Calculated properties

Within PBE, SiGe (Pmma) (-2% biaxial strain in the (010) plane) is found to have a volume of 21.4 Å³ per atom. Within GFN1-xTB (tight binding), AlB3N4 (P-6m2) (at 6 GPa) is found to have a volume of 9.5 Å³ per atom. Within r2SCAN, SnPbGe<sub>2</sub> (Pmm2) (-2.4% isotropic strain within the (100) plane) is found to have a volume of 29.5 Å³ per atom. Al2AsSb (P4/mmm) (at 1 GPa) was studied in PBEsol, where its volume equals 20.6 Å³ per atom.